Computed values

At the TASK on r²SCAN geometries level, cubic BN (F-43m) with C/(C+B) = 1.56% (1.3×10²¹ cm⁻³) (neutral impurities periodically arranged on sites of 3m symmetry, undoped crystal's r2SCAN cell dimensions, no spin-orbit interaction) (remark: not checked against measurements) shows a share of the conduction band edge on C of 5.1 % and a spin splitting of the conduction band edge (minority minus majority) of -0.154 eV.

According to r²SCAN, AlP:C (F-43m, N_C = 3.8×10²⁰ cm⁻³, 1.56% of Al sites) (neutral dopants in a periodic supercell, undoped r2SCAN lattice parameters, without SOC) (remark: not checked against measurements) has a share of the conduction band edge on C of 1.7 % and a spin splitting of the conduction band edge (minority minus majority) of 0.014 eV.